Mo(110), with half a layer of O in threefold hollows (2×1), surface Mo atom (bonded to O and 10 Mo, and to C and O of the adsorbate; 1.1 Å below the adsorbate-free surface's top heavy atom; one of 2 alike) beside reacted Mo(CO)6 (split into C5MoO5 (on Mo and O) and CO (on Mo)), coverage 0.89 per nm² by r²SCAN+rVV10 (remark: other products may be lower) => bond length d(Mo-O) 2.08 angstrom, shortest Mo–Mo bond 2.60 angstrom, largest bond length d(Mo–Mo) 3.20 angstrom, molybdenum–carbon bond distance to the adsorbate 2.46 angstrom, molybdenum–oxygen bond distance to the adsorbate 2.46 angstrom